BaDyFe4O7 (space group P21) / r²SCAN+U shifted to the HSE06 gap / n(589 nm) at 42° from c 2.16 / refractive index at 589 nm for light polarized at 43° to a 2.26 / refractive index n<sub>b</sub> at 589 nm 2.29
LaSe<sub>2</sub>I<sub>2</sub> (space group P-1) / r²SCAN+rVV10 / d<sub>NN</sub>(Se–Se) 2.27 Å / nearest-neighbour La–Se distance 3.09 Å / nearest-neighbour La–I distance 3.17 Å
iron zirconium fluoride (FeZr<sub>3</sub>F<sub>15</sub>) (space group R-3c) / r²SCAN+U / band-gap shift per unit pressure 4.7 meV/GPa / calculated dE_g/d ln V -0.47 eV / logarithmic volume derivative of the magnetic moment 0.00 / bulk modulus under hydrostatic loading 102 GPa
nickel platinum silicide (Ni<sub>3</sub>PtSi<sub>2</sub>) (space group P4mm) / r2SCAN meta-GGA / density of states at the Fermi level with spin-orbit coupling 0.17 per eV per atom / atomisation energy per atom including spin-orbit effects 5.24 eV per atom
neodymium hafnium sulfide (Nd<sub>2</sub>HfS<sub>5</sub>) (space group Pnma) / r2SCAN meta-GGA / number of 5d electrons per neodymium atom in filled states 1.8 / number of 5d electrons per hafnium atom in filled states 2.5 / number of 3p electrons per sulfur atom in filled states 4.7 / band center ε_3p − E<sub>VBM</sub> of occupied S states -2.52 eV
Ca-Cu-Zn compound Ca<sub>2</sub>Cu<sub>5</sub>Zn<sub>5</sub> (space group Pmmm) / r2SCAN meta-GGA / CIELAB lightness 89 / CIE 1976 a* coordinate 0.00 / CIELAB b* (+ yellow, − blue) 16 / CIE 1976 a,b chroma 16
francium molybdenum fluoride (FrMoF<sub>4</sub>) (space group P4/mbm) / HSE06 hybrid DFT / calculated direct gap E<sub>g</sub>^dir 3.68 eV
Ca-Au-Zn compound Ca<sub>2</sub>Au<sub>2</sub>Zn<sub>15</sub> (space group R-3m) / r2SCAN meta-GGA / calculated E<sub>g</sub> (with SOC) 0.00 eV
K<sub>3</sub>MoO(SH)S<sub>3</sub> (space group Pmn2<sub>1</sub>) / r²SCAN+rVV10 / bulk modulus B<sub>0</sub> 22 GPa
Y-Zr-Ru compound YZr<sub>3</sub>Ru<sub>4</sub> (space group R-3m) / r2SCAN meta-GGA / shear modulus G 78.6 GPa / Young's modulus of elasticity 204 GPa / transverse contraction ratio 0.30 / calculated density 8.91 g cm⁻³ / bulk modulus under hydrostatic loading 170 GPa / universal anisotropy index A^U 0.54
Y-Pd-Pt-Al compound Y<sub>2</sub>Pd<sub>3</sub>PtAl<sub>4</sub> (space group P-4m2) / r2SCAN meta-GGA / bulk modulus B<sub>0</sub> 118 GPa
titanium nickel germanide (Ti<sub>4</sub>Ni<sub>4</sub>Ge<sub>7</sub>) (space group I4/mmm) / r2SCAN meta-GGA (remark: metallic, and in good metals electrons carry most of the heat) / K/G 1.85 / P-wave velocity V<sub>P</sub> 6.09 km s⁻¹ / transverse sound velocity 3.42 km s⁻¹ / average elastic wave velocity v<sub>m</sub> 3.80 km s⁻¹ / Debye temperature θ<sub>D</sub> 470 K / minimum lattice thermal conductivity κ<sub>min</sub> 1.2 W m⁻¹ K⁻¹
La2CP (space group P1) / r2SCAN meta-GGA / number of 3p electrons per phosphorus atom in filled states 3.8 / DOS-weighted average of E − E<sub>F</sub> over occupied P 3p states -2.66 eV
palladium indium arsenide (Pd<sub>5</sub>InAs) (space group P4/mmm) / r2SCAN meta-GGA / interband contribution to ε<sub>2</sub> at 0.5 eV 29 / interband contribution to ε<sub>2</sub> at 0.75 eV 41 / interband contribution to ε<sub>2</sub> at 1 eV 76 / interband contribution to ε<sub>2</sub> at 1.25 eV 46 / interband contribution to ε<sub>2</sub> at 1.5 eV 34 / interband contribution to ε<sub>2</sub> at 2 eV 27
olivine-type lithium magnesium phosphate / r2SCAN meta-GGA / average volume of lithium atoms by Bader partitioning 3.0 Å3 / average volume of magnesium atoms by Bader partitioning 4.8 Å3 / average volume of phosphorus atoms by Bader partitioning 2.7 Å3 / average volume of oxygen atoms by Bader partitioning 14.8 Å3
TiGeSi (space group C2/c) / r2SCAN meta-GGA (remark: metallic, and in good metals electrons carry most of the heat) / κ<sub>e</sub> (Wiedemann–Franz, 300 K) 55 W m⁻¹ K⁻¹ / K/G 1.28 / P-wave velocity V<sub>P</sub> 7.06 km s⁻¹ / transverse sound velocity 4.37 km s⁻¹ / average elastic wave velocity v<sub>m</sub> 4.82 km s⁻¹ / Debye temperature θ<sub>D</sub> 583 K / minimum lattice thermal conductivity κ<sub>min</sub> 1.5 W m⁻¹ K⁻¹